Q: What does r2SCAN+rVV10 give for a-Zr-Ba-O-N (cation ratio Zr:Ba = 85:15, N/(N+O) = 0.2) (remark: a learned potential made the glass; this method failed its lab check; its conductivities tend to be low)?
A: The Allen-Feldman thermal conductivity (100 K) is 0.427 W/(m K), the Allen-Feldman thermal conductivity (150 K) is 0.597 W/(m K), the Allen-Feldman thermal conductivity (200 K) is 0.716 W/(m K), the Allen-Feldman thermal conductivity (250 K) is 0.799 W/(m K), the Allen-Feldman thermal conductivity (400 K) is 0.924 W/(m K) and the Allen-Feldman thermal conductivity (500 K) is 0.962 W/(m K).

Task: estimate the r2SCAN+rVV10 result for amorphous Sb28Si20Te30Se22 (remark: a learned potential made the glass; this method failed its lab check; its conductivities tend to be low).
Answer: Allen-Feldman thermal conductivity (600 K) 0.123 W/(m K)

Task: estimate the r2SCAN+rVV10 result for amorphous Si70Ba20Y10 oxynitride with 16% N (remark: a learned potential made the glass; this method failed its lab check; its conductivities tend to be low).
Answer: Allen-Feldman thermal conductivity (100 K) 0.336 W/(m K), Allen-Feldman thermal conductivity (150 K) 0.454 W/(m K), Allen-Feldman thermal conductivity (200 K) 0.538 W/(m K), Allen-Feldman thermal conductivity (250 K) 0.599 W/(m K), Allen-Feldman thermal conductivity (400 K) 0.708 W/(m K) and Allen-Feldman thermal conductivity (500 K) 0.747 W/(m K)

Q: What does r2SCAN+rVV10 give for a-Hf-Mg-Sr-O-N (cation ratio Hf:Mg:Sr = 54:38:8, N/(N+O) = 0.06) (remark: a learned potential made the glass; this method failed its lab check; its conductivities tend to be low)?
A: The Allen-Feldman thermal conductivity (600 K) is 0.955 W/(m K).

Task: estimate the r2SCAN+rVV10 result for a-Zn<sub>0.55</sub>In<sub>0.16</sub>Sn<sub>0.15</sub>Si<sub>0.14</sub>O<sub>x</sub> (remark: a learned potential made the glass; this method failed its lab check; its conductivities tend to be low).
Answer: Allen-Feldman thermal conductivity (100 K) 0.420 W/(m K), Allen-Feldman thermal conductivity (150 K) 0.541 W/(m K), Allen-Feldman thermal conductivity (200 K) 0.621 W/(m K), Allen-Feldman thermal conductivity (250 K) 0.676 W/(m K), Allen-Feldman thermal conductivity (400 K) 0.759 W/(m K) and Allen-Feldman thermal conductivity (500 K) 0.784 W/(m K)

Task: estimate the r2SCAN+rVV10 result for a-Ga-In-O (cation ratio Ga:In = 64:36) (remark: a learned potential made the glass; this method failed its lab check; its conductivities tend to be low).
Answer: Allen-Feldman thermal conductivity (100 K) 0.462 W/(m K), Allen-Feldman thermal conductivity (150 K) 0.605 W/(m K), Allen-Feldman thermal conductivity (200 K) 0.701 W/(m K), Allen-Feldman thermal conductivity (250 K) 0.767 W/(m K), Allen-Feldman thermal conductivity (400 K) 0.871 W/(m K) and Allen-Feldman thermal conductivity (500 K) 0.902 W/(m K)

Q: What does r2SCAN+rVV10 give for a-Si<sub>0.71</sub>B<sub>0.29</sub>:H (38 at.% H, 1.761 g/cc) (remark: a learned potential made the glass; the alloy has partly unmixed; this method failed its lab check; its conductivities tend to be low)?
A: The Allen-Feldman thermal conductivity (100 K) is 0.286 W/(m K), the Allen-Feldman thermal conductivity (150 K) is 0.360 W/(m K), the Allen-Feldman thermal conductivity (200 K) is 0.404 W/(m K), the Allen-Feldman thermal conductivity (250 K) is 0.431 W/(m K), the Allen-Feldman thermal conductivity (400 K) is 0.471 W/(m K) and the Allen-Feldman thermal conductivity (500 K) is 0.483 W/(m K).

Q: What does r2SCAN+rVV10 give for amorphous C57H43 at 1.825 g/cm³ (remark: a learned potential made the glass; this method failed its lab check; its conductivities tend to be low)?
A: The Allen-Feldman thermal conductivity (600 K) is 1.33 W/(m K).